* amorphous In-Ga-Zn oxide (In:Ga:Zn = 1:1:4), Zn atom (neighbours O at 1.90, 1.95, 2.02 and 2.41 Å; nearest metal Zn at 2.74 Å; 3.15 Å from the defect) at an O vacancy with one H 2.2 Å away (charge 0; as H on metal; the missing O was bonded to 4 Zn; the metals nearest to the vacant site are Zn at 1.5 Å, Zn at 2.3 Å, Zn at 2.9 Å, Zn at 3.1 Å and Zn at 3.2 Å): HSE06 on r2SCAN geometries (remark: not checked against measurements; a learned potential made the glass; it may ionize in a larger cell; the isotropic part lacks core polarization; this form is never the stable one in HSE06) isotropic ⁶⁷Zn hyperfine coupling 37.8 MHz, principal ⁶⁷Zn hyperfine value (smallest in size) 33.7 MHz, principal ⁶⁷Zn hyperfine value (middle in size) 37.8 MHz, principal ⁶⁷Zn hyperfine value (largest in size) 42.0 MHz
* (101) surface of α-cristobalite SiO2 with a single-silanol density of 4.9 nm⁻², surface O atom (bonded to Si, and to Zn of the adsorbate; 0.4 Å below the adsorbate-free surface's top heavy atom) beside the adsorbed product of the step O-ZnCl* + H → O-Zn* + HCl (earlier: ZnCl2 binds at O-H and loses Cl as HCl), coverage 0.61 per nm²: r2SCAN ΔSCF on r2SCAN+rVV10 geometries (remark: its lab check passed, but had no case like this; the product may have lower forms) core-level O 1s binding energy (from the vacuum level of the adsorbate-free surface, calibrated to one measured line) 536.35 eV, core-level O 1s binding-energy shift (relative to the substrate's own line) -1.62 eV, initial-state part of the O 1s shift (relative to the substrate's own line) -1.01 eV, final-state (screening) part of the O 1s shift (relative to the substrate's own line) -0.61 eV
* Nb in place of one Ni atom 3.8 Å below the Ni-terminated δ-Ni2Si(100) surface, axes b < a < c: rev-vdW-DF2 (remark: this method missed its lab check on pure metals; the clean slab may be magnetic; a whole plane shifted sideways, so it may depend on the slab's size) substitution energy (Nb taken from solid Nb, Ni returned to ferromagnetic solid Ni) 1.24 eV
* 4H-SiC (space group P63mc), Cl on C's site next to P on Si's site, in its lowest form at each charge: HSE06 (remark: not checked against measurements) relaxation volume (charge +2, Fermi level at the valence band top) 10.4 Å³, relaxation volume (charge +2, Fermi level at the conduction band bottom) 11.1 Å³, slope of the formation energy with tensile biaxial strain in the (001) plane (charge +2, Fermi level at the valence band top) -361 meV/%, slope of the formation energy with tensile strain under uniaxial stress along [100] (charge +2, Fermi level at the valence band top, minimum over orientations) -164 meV/%, slope of the formation energy with tensile strain under uniaxial stress along [100] (charge +2, Fermi level at the valence band top, maximum over orientations) -101 meV/%
* HfC (space group Fm-3m), Li interstitial migration: r2SCAN Bader charge of Li (in the lowest state) 0.77 e, magnetic moment of Li (in the lowest state) 0 μB, relaxation volume (in the lowest state) 8.0 Å³, shortest Li-C distance (in the lowest state) 1.99 Å, shortest Li-Hf distance (in the lowest state) 2.19 Å
* Pca2₁ Hf0.5Zr0.5O2 with Al on 12.5% and Mo on 6.25% of the cation sites, stress-free, one quasi-random Hf13Zr13Al4Mo2O64 cell: r2SCAN+rVV10 effective coordination number of Al 5.0, mean bond length of Al 1.920 Å, effective coordination number of Hf 6.3, mean bond length of Hf 2.110 Å, effective coordination number of Zr 6.4, mean bond length of Zr 2.130 Å
* amorphous InGaZnO4 (cooled at 3 K/ps), O atom (neighbours Ga at 1.89 Å (which has 5 O), Zn at 1.95 Å (4 O), In at 2.16 Å (6 O)), defect-free, quenched sample 8, 1 eV broadening, energy scale calibrated to ZnO's measured peak: LAK with a full core hole on r2SCAN geometries (remark: such values missed their lab check; a learned potential made the glass) onset of the O K-edge absorption (where the cross-section reaches 0.25 Mb) 531.93 eV, centroid of the O K-edge absorption (over 528 to 548 eV) 538.69 eV, peak energy of the O K-edge absorption (1st of 3 peaks) 533.5 eV, peak energy of the O K-edge absorption (2nd of 3 peaks) 536.3 eV, peak energy of the O K-edge absorption (3rd of 3 peaks) 546.5 eV
* Cu substitution for Si at the (114)[1-10] symmetric tilt GB in C11b-type MoSi2, one solute atom per 0.81 nm²: r2SCAN (remark: not checked against measurements; the host has moments that may be an artifact; the fracture surfaces are metastable) Rice-Wang change in the work of separation per solute atom (negative if embrittling) (solute at its most stable site on either fracture surface) 0.74 eV, change in the work of separation per area (solute at its most stable site on either fracture surface) 0.15 J/m², free-surface segregation energy from a substitutional site in bulk MoSi2 (negative if bound) (solute at its most stable site on either fracture surface) -0.59 eV
* α-Al2O3 (space group R-3c), Ca on Al's site next to interstitial H, in its lowest form at each charge: DD-r2SCAN (remark: the supercell may bias an open shell's anisotropy; not checked against measurements) lowest principal value of the elastic dipole (positive if it expands the crystal) (charge +2, Fermi level at the valence band top) 17.4 eV, middle principal value of the elastic dipole (positive if it expands the crystal) (charge +2, Fermi level at the valence band top) 26.6 eV, highest principal value of the elastic dipole (positive if it expands the crystal) (charge +2, Fermi level at the valence band top) 42.4 eV
* diamond cubic Si (space group Fd-3m), Bi on Si's site next to S on Si's site, net spin 0 μB at charge +1 and 1 μB at charge 0: HISS (remark: it has rearranged away from the named sites; this method missed its lab check) transition level above valence band (+1/0) 1.33 eV, transition level below conduction band (+1/0) 0.08 eV
* bare Au(111) following oxygen adsorption, 3.4 × 10¹⁴ cm⁻² O added, reaction O(g) → O(surface), 0.87 nm² cell: r2SCAN+rVV10 (remark: this method missed its lab check; a rebuilt layer, which a real surface needn't reach) mean reaction energy (from zero up to this coverage) -2.97 eV
* ordered Hf0.5Zr0.5O2 (space group Pc), complex formed by Zr-site Al and Hf-site Sc, polar orthorhombic phase, Hf and Zr in alternate (001) planes, charge -1, spin 1/2, about C1 symmetry, nucleus: Al with 6 O at 1.92 to 2.00 Å, part of the defect, 1.94 Å from the atom with the most spin: r2SCAN on HSE06 geometries (remark: this charge is never the stable one) quadrupole coupling eQVzz/h of ²⁷Al 2.88 MHz, net spin on the atom (in its Voronoi cell) -0.009 electrons
* monoclinic ZrO2 (space group P2_1/c), complex formed by Zr-site Si and a missing O atom, charge -1, spin 1/2, on the O site with 3 Zr at a mean 2.09 Å, about C1 symmetry, nucleus: Zr with 6 O at 2.03 to 2.20 Å, 3.45 Å from the atom with the most spin: PBEsol on HSE06 geometries (remark: the isotropic part lacks core polarization) axial ⁹¹Zr hyperfine coupling b (A∥ = a + 2b) -2.32 MHz
* alpha-GaN, complex formed by Ga-site Li and Be in an interstitial position, net spin 1 μB at charge +1 and 0 μB at charge 0: HISS (remark: it has rearranged away from the named sites; the same atoms are lower as another defect) mass-weighted displacement ΔQ between the charge states (+1/0) 2.06 amu^½ Å, largest displacement of an atom between the charge states (+1/0) 0.16 Å
* AuAl2 (space group Fm-3m), Br bound to the Al vacancy, Br next to 4 Au and 6 Al: PBEsol on rescaled r2SCAN geometries (remark: not checked against measurements; the lowest interstitial has a host atom off its site, which may take a high barrier to reach; in the undisturbed crystal it would dissolve less, bind to vacancies much more strongly and perhaps move faster) binding energy of interstitial Br to the vacancy (positive if they attract, without zero-point energy) 2.66 eV, binding energy of interstitial Br to the vacancy (positive if they attract, with zero-point energy from r2SCAN) 2.66 eV
* zircon (ZrSiO4), complex formed by Si-site P and Zr-site Y, in its lowest form at each charge: DD-r2SCAN (remark: the supercell may bias an open shell's anisotropy; not checked against measurements) slope of the formation energy with tensile biaxial strain in the (001) plane (charge +1, Fermi level at the valence band top) -225 meV/%, slope of the formation energy with tensile strain under uniaxial stress along [100] (charge +1, Fermi level at the valence band top, minimum over orientations) -137 meV/%, slope of the formation energy with tensile strain under uniaxial stress along [100] (charge +1, Fermi level at the valence band top, maximum over orientations) -77 meV/%
* reaction CH3CH2OH* → CH3CHOH* + H* on Ru(0001) precovered with 0.6 p-cymene per nm², 1.59 nm² cell, cymene: p-cymene: r2SCAN+rVV10//rev-vdW-DF2 (remark: the same calculation in rev-vdW-DF2 missed its lab check on clean surfaces' barriers; the clean surface's cell may differ in width) energy of the transition state less that on the clean surface, both relative to the gas 0.12 eV
* free-standing HfO2 slab (parent phase: tetragonal P42/nmc, orientation: (001), cation layers: 4), indexed on a 3.6 × 3.6 × 5.2 Å cell, with 2 × (O replaced by 2 F) on each face per 25 Å² cell: r2SCAN on r2SCAN+rVV10 geometries (remark: not checked against measurements; the film left that phase as it relaxed, and what it became depends on the search; the bare film is only metastable) energy change from the bare film (per O replaced by 2 F, taking up HF and giving off H2O, negative if favorable) -2.442 eV
* bixbyite In2O3 (space group Ia-3), complex formed by In-site Ti and the O self-interstitial, charge +2, C1 symmetry: r2SCAN (remark: further local modes may be missing) bond length O-O (at the defect) 1.342 Å, net spin moment 1 μB
* self-supported h-BN sheet one atomic layer thick, one impact of a neutral 50 eV Ar atom, incident at 75° from the normal, on a line that passes 1.94 Å from N at the top and 1.56 Å from B at the top, slab at 0 K, depths below the host's highest atom, negative above it: r2SCAN molecular dynamics (remark: one trajectory, not a mean) kinetic energy of the projectile (at 25.9 fs) 49.52 eV, kinetic energy of the projectile (at 30.1 fs) 49.17 eV, kinetic energy of the projectile (at 51.5 fs) 45.53 eV, kinetic energy of the projectile (at 69.1 fs) 44.93 eV, kinetic energy of the projectile (at 95.5 fs) 45.67 eV, kinetic energy of the projectile (at 117.4 fs) 45.74 eV
* amorphous InZnO_x (In/Zn = 1/3), Zn atom (bonded to 4 O; 3.03 Å from the defect) (the lower in coupling of 2 such) at an O vacancy (charge 0; the missing O was bonded to 4 Zn; nearest metals Zn at 1.2 Å, Zn at 1.5 Å, Zn at 2.6 Å, Zn at 3.0 Å and Zn at 3.0 Å): HSE06 on r2SCAN geometries (remark: such values missed their lab check; a learned potential made the glass; it may ionize in a larger cell; includes a lasting rearrangement of the glass) quadrupole coupling C_Q of ⁶⁷Zn -19.2 MHz
* Ta atom occupying an Ni site in amorphous Ni55W45, mean over sites: r2SCAN (remark: not checked against measurements; a learned potential made the glass; only 2 sites gave a value; sites were chosen for an easy hop of the host's atom) binding energy to a neighbouring Ni vacancy (positive if they attract) 0.11 eV
* gas-phase dissociation CuCl(py) → Cu(py) + Cl, py: pyridine: CCSD(T)//ωB97X-D3(BJ) (remark: not checked against measurements) bond dissociation energy at 0 K 5.13 eV
* non-polar orthorhombic (Pbcn) HfO2 with Y on 6.25% of the cation sites and V on 6.25% of the cation sites, stress-free, one quasi-random Hf28Y2V2O64 cell: PBEsol (remark: not checked against measurements) shortest edge of the pseudocubic cell 4.910 Å, middle edge of the pseudocubic cell 5.180 Å, longest edge of the pseudocubic cell 5.707 Å
* reaction TiCpCl3(g) + 2 SiCl4(g) + 13 H2(g) → TiSi2(s) + 5 CH4(g) + 11 HCl(g): optB88-vdW//rev-vdW-DF2 (remark: this method missed its lab check, putting depositions too far uphill) electronic reaction energy 3.93 eV, reaction free energy with each gas at 1 bar (200 °C) 4.25 eV, reaction free energy with each gas at 1 bar (300 °C) 4.08 eV, reaction free energy with each gas at 1 bar (400 °C) 3.94 eV
* Ru2Al3 (space group I4/mmm), Ru-site La, rich limits set by the pure elements or spontaneous vacancies, ignoring other compounds: r2SCAN (remark: not checked against measurements) solution energy (Ru-rich, La from bulk La) 4.71 eV, solution energy (Al-rich, La from bulk La) 2.79 eV
* gaseous Cl2, name: chlorine: G0W0@ωB97X-D3(BJ)//ωB97X-D3(BJ) binding energy of occupied level 1 (counted from the highest, with levels of like energy grouped) 11.6 eV, binding energy of occupied level 2 (counted from the highest, with levels of like energy grouped) 14.6 eV, binding energy of occupied level 3 (counted from the highest, with levels of like energy grouped) 16.1 eV
* amorphous SiOCN with 11 at.% H (Si40O40N18C10H14 model), reaction Si-O + HBr → Si-Br + H-O of one molecule with one Si-O bond, at one 1.63 Å bond picked for a low transition state, with the attacked Si bonded to 4 O, and the leaving O to 2 Si at an angle of 144° to the bond: rev-vdW-DF2 on r2SCAN+rVV10 geometries (remark: barely checked against measurements; the glass is a bond-switching model; probably about 0.2 eV too low, to judge by coupled cluster on molecules) transition-state energy (relative to the free gas and the empty glass) 0.33 eV, activation barrier (from the molecule's lowest state beside the bond) 0.93 eV
* the reaction Rh(EtCp)(chd)* → Rh(EtCp)* + chd* on Rh(211) precovered with 7.9 O per nm², 1.78 nm² cell, chd: 1,3-cyclohexadiene: harmonic transition-state theory on rev-vdW-DF2 (remark: this method missed its lab check on clean surfaces' barriers; the layer rearranges into a higher form than its reference, and a lower one may exist; an adsorbate's ring lies on the surface, and has nearly left its metal; may be too fast, as any rise to the separated fragments isn't counted) log10 of the forward rate constant in s⁻¹ (200 °C) 11.6, log10 of the forward rate constant in s⁻¹ (300 °C) 11.8, log10 of the forward rate constant in s⁻¹ (400 °C) 12.0
* cubic Y2O3 (space group Ia-3), Ca on Y's site next to Hf on Y's site, charge -1, spin 1/2, on the Y site with 6 O at a mean 2.28 Å and the Y site with 6 O at a mean 2.28 Å, about C1 symmetry, nucleus: Y with 6 O at 2.24 to 2.38 Å, 3.79 Å from the atom with the most spin: PBEsol on HSE06 geometries net spin on the atom (in its Voronoi cell) 0.118 electrons
* wet-chemical scission of the hafnium silicate model compound HfF3–OSi(OH)3 at its Hf–O bond by aqueous H2O2 along a pathway that conserves the O–O bond, 3 further explicit waters, etchant at 1 mol/L, a path on which the metal first binds the new group: PBE0-D3(BJ)/SMD//B3LYP-D4 (remark: this method missed its lab check; includes the metal's uptake of water; the metal may hold too few waters; forms with a further bridge, which can be much lower, were left out) Gibbs energy of the second transition state relative to the separated reactants (2 H transfers, 25 °C) -30.7 kJ/mol, Gibbs energy of the third transition state relative to the separated reactants (Hf-O breaks, 25 °C) -20.6 kJ/mol
* amorphous Ga-Zn oxide (Ga:Zn = 2:1), O atom (of a hydroxyl; neighbours Zn at 1.98 Å (which has 4 O), Ga at 2.03 Å (5 O); H at 0.968 Å; 0.97 Å from the defect) at interstitial H (charge +1; as a hydroxyl; nearest metals Zn at 2.3 Å, Ga at 2.4 Å, Zn at 2.8 Å, Ga at 3.0 Å and Ga at 3.1 Å): r2SCAN ΔSCF (remark: a learned potential made the glass; without the cell's charged background, about 0.2 eV higher per unit of positive charge) core-level O 1s binding-energy shift (relative to its element's mean in the defect-free film) 0.68 eV